First-principles data

With r2SCAN, we obtain for CsLaRu2O7 (#123) (metal: Li) a reduction potential vs. Li of 3.39 V and a Li capacity of the first reduction step of 25 mAh/g.